* In5AsSb4 (Cm), neutral missing Sb atom (site 2 of 4), 30-atom cell, from the pure elements: r²SCAN (remark: doubtful) E_f 2.51 eV
* La3Y5S8 (R-3m), neutral missing S atom (next to 3 La and 3 Y), 32-atom cell, from the pure elements: r²SCAN E_f 4.87 eV
* Ti2Pd2GaBi (I-42d), (110)-oriented surface, 8.6 Å film: HSE06 electron affinity χ 3.86 eV
* BeHg3S4 (I-42m), (100)-oriented surface, 11.2 Å film: N12 computed direct band gap 0.881 eV
* Mg2SeTe (P4/mmm), As at the Te position, 1 in 8: r²SCAN substitutional energy 1.47 eV
* AsSe2 (C2/m), two-dimensional structure, 1 layer: r2SCAN+D3(BJ) energy of cleavage 0.34 J/m2
* Cd5HgSe6 (Cm), Cu at the Cd position (site 4 of 5), 1 in 15: vdW-DF2 computed HOMO-LUMO energy gap ΔE_HL 0.000 eV
* HfPt4S4Se6 (C2/m), neutral missing Se atom (site 1 of 3), 30-atom cell, from the pure elements: vdW-DF-C09 (remark: doubtful: it includes the strain energy of another functional's geometry) E_f 2.34 eV
* TlF3 (Pnma), (010)-oriented surface, 3.5 Å film: HSE06 IP 10.97 eV
* Cd3Zn3Te2S2Se2 (Cm): PBEsol enthalpy of formation -0.54 eV atom⁻¹
* TiMo4 (R-3m), (0001)-oriented surface, 9.1 Å film: HLE17 work function 4.26 eV
* Zr2TiSi2 (P4/mbm): LDA density of states within about 0.4 eV of the Fermi energy 0.862 states/eV per atom